DFT results

r2SCAN gives the (0001) facet of Fe3Pt in #194 (film 10.6 angstroms in thickness) (remark: doubtful) a spin polarisation of the electronic states near the Fermi level of -70.20 %.
HSE06 gives the (1 0 1) facet of PtAl4Ge in #123 (film 3.4 angstroms in thickness) a calculated bandgap of 0.0 eV.
PBEsol predicts that Ag substituting for Mg (12-fold site) in Mg2Rh in P-62m (1 in 18) has a mean density of states in a window of roughly ±0.4 eV centred on E_F of 0.385 states/eV per atom.
HSE06@PBE predicts that AlTe in #12 has a calculated bandgap of 2.1 eV.
r2SCAN gives the (1 1 0) facet of LaYCu2 in #225 (film 9.9 angstroms in thickness) a surface energy of 0.9 J/m2.
r2SCAN predicts that Cu3Au-type Mn3Sb has a cell volume per atom of 17 A^3/atom.
HSE06 gives the (1 1 0) facet of HfFeIrGa in #216 (film 6.5 angstroms in thickness) (remark: doubtful: this k-mesh is coarse for a metal) a workfunction of 4.4 eV.
PBEsol gives Rh16PbGe11Si4 in #8 a mean density of states in a window of roughly ±0.4 eV centred on E_F of 0.433 states/eV per atom.